Simulation summary

Formula  Symmetry  Case  Method  Remark  Result
Hg2Zn3S4Se(11-20)  #160  7.9 Å thick  HSE06  -  electron affinity (EA) 4.09 eV
Bi4S3Te3  C2/m  -  PBE+D3(BJ)  -  atomic volume 30.2 Å3/atom
LiHg3(0001)  #194  4.8 Å thick  r²SCAN  -  vacuum work function 3.74 eV
KIn2Ga2  I4/mmm  Al substituting for Ga, 10% Al  optB88-vdW  -  electronic density of states near the Fermi level (within about 0.4 eV) 0.313 states/eV per atom
PdSeS  Pca21  -  SCAN  doubtful  electronic density of states near the Fermi level (within about 0.4 eV) 0.143 states/eV per atom
ordered InP0.75As0.25  #166  neutral phosphorus-on-indium antisite (next to 6 P), 32-atom host supercell, chemical potentials taken from the elemental phases  PBEsol  -  defect formation enthalpy ΔHf 0.51 eV
Hf5CP3N  #8  -  r²SCAN  -  electronic density of states near the Fermi level (within about 0.4 eV) 0.313 states/eV per atom; mixing enthalpy with respect to I4/m Hf5CN4 and I4/m Hf5CP4 130.0 meV/atom
Hf2Ta3  C2/m  (100) surface, 20.7 Å film  PBEsol  -  electronic density of states near the Fermi level (within about 0.2 eV) 1.245 states/eV per atom
ordered ZnS0.25Se0.75(11-20)  #160  9.8 Å thick  r²SCAN  -  IP 6.01 eV
ordered Sb2Se1.5Te1.5  -  bismuth substituting for selenium (site 3 of 3) in a sheet, 1 of 6 replaced  r²SCAN  doubtful  theoretical largest energy gap near the Fermi level 0.565 eV
ReWMo2P4As4  P1  -  MACE-MPA-0 (machine-learned potential)  -  speed of sound (shear waves, polycrystal) 3.132 km s⁻¹; Debye temperature from elastic constants 414.6 K
PdTiMoS6  Cm  Sb substituting for S (site 4 of 6), 1 in 18  LDA  -  electronic density of states near the Fermi level (within about 0.4 eV) 0.315 states/eV per atom
CoRhAl2(110)  #123  4.2 Å thick  r²SCAN+rVV10  doubtful  total magnetic moment per atom 0.36 μB per atom
Be2Mn  #194  neutral beryllium vacancy defect (site 1 of 2), supercell size: 36 atoms  rVV10  -  electronic density of states near the Fermi level (within about 0.4 eV) 0.646 states/eV per atom
ordered Zr0.5Hf0.5Se2(100)  #119  10.5 Å thick  PET-OMAD-S (machine-learned potential)  -  surface energy σ 0.36 J/m2
TaWCN  #25  bismuth substituting for tantalum, Bi doping level: 25%  SCAN  -  electronic density of states near the Fermi level (within about 0.4 eV) 0.270 states/eV per atom